When monoclinic NbTi₃Si₂Ge₂ (Pm, #6) (ε_biax = +3% in the (001) plane) is calculated with DFT (PBE), the maximum first-shell bond length around germanium is 3.015 Å and the out-of-plane strain normal to (001) is -2.895 %.
We ran DFT (PBEsol) on orthorhombic ordered PtGe₀.₅Si₀.₅ (Pmn2₁, #31) and found that its maximum first-shell bond length around germanium is 2.951 Å.
We ran DFT (PBEsol) on monoclinic ordered GeS₀.₅Te₀.₅ (Pm, #6) (ε_biax = +2% in the (001) plane) and found that its maximum first-shell bond length around germanium is 2.548 Å and its out-of-plane strain normal to (001) is -0.116 %.
We ran DFT-LDA on orthorhombic W₂MoGeSi₅ (Fmm2, #42) (ε_biax = +2.4% in the (001) plane) and found that its maximum first-shell bond length around germanium is 2.692 Å and its out-of-plane strain normal to (001) is -0.812 %.
We ran DFT (PBEsol) on monoclinic IrNi₃GeSi₃ (Pm, #6) (ε_biax = -0.75% in the (001) plane) and found that its maximum first-shell bond length around germanium is 2.734 Å and its out-of-plane strain normal to (001) is 0.784 %.
When Na2GeO3 (Cmc21) (-1.5% biaxial strain in the (001) plane) is calculated with r2SCAN meta-GGA, the maximum first-shell bond length around germanium is 1.825 Å and the out-of-plane strain normal to (001) is 1.503 %.
When Sn2Ge3Si3 (Cm) (-0.5% uniaxial strain along [100]) is calculated with DFT (PBE), the maximum first-shell bond length around germanium is 2.659 Å and the mean lateral strain ε_lat is 0.094 %.
We ran rev-vdW-DF2 on monoclinic ordered Sn₀.₇₅Ge₀.₂₅O (Cm, #8) (at 6 gigapascals) and found that its maximum first-shell bond length around germanium is 1.943 Å and its volumetric strain is -12.82 %.
When W3Hf5Si6Ge2 (Pmm2) is calculated with DFT (PBEsol), the maximum first-shell bond length around germanium is 3.210 Å.
We ran DFT (PBE) on orthorhombic Ge₂N₂O (Cmc2₁, #36) (ε_biax = +1% in the (001) plane) and found that its maximum first-shell bond length around germanium is 1.866 Å and its out-of-plane strain normal to (001) is -0.215 %.
We ran r2SCAN meta-GGA on orthorhombic ordered Sn₀.₂₅Ge₀.₂₅Si₀.₅O₂ (Immm, #71) (ε_[100] = +1%, uniaxial) and found that its maximum first-shell bond length around germanium is 1.992 Å and its mean lateral strain ε_lat is -0.310 %.
We ran DFT (PBEsol) on orthorhombic Ti₅Nb₅Ge₆ (Amm2, #38) (ε_[100] = +3.6%, uniaxial) and found that its maximum first-shell bond length around germanium is 3.229 Å and its mean lateral strain ε_lat is -0.578 %.